hexagonal IrCo2Ni(11-20) surface [P-6m2, #187] (7.8-Å-thick slab) was studied in LDA, where its work function φ equals 4.63 eV.